Q: What does DFT-HSE06 give for Hg substituting for Li in LiAlPb2O6 [R3] (1 in 4)?
A: The theoretical widest gap near the Fermi level is 1.223 eV and the theoretical gap between filled and empty levels is 0.000 eV.